First-principles data

At the DFT (r2SCAN) level, AlGa₂Pd₅ in Pbam, no. 55 shows a width of hyperbolic range of 0.00 eV and a mean interband ε2 from 800 to 2500 nm of 53.